Computed values

At the r2SCAN+U level, Ba7CuFe8As16O44 [Amm2] shows a mass density of 4.60 g/cm^3 and an energy relative to competing phases of 19 meV atom⁻¹.